Ag at the Σ9 (221)[1-10] symmetric tilt grain boundary in fcc Cu (substituting for Cu 2.2 Å from the boundary plane, one solute atom per 0.77 nm²) was studied in r²SCAN (remark: this method missed its lab check), where its segregation energy from a substitutional site in bulk Cu (negative if bound) equals -0.11 eV.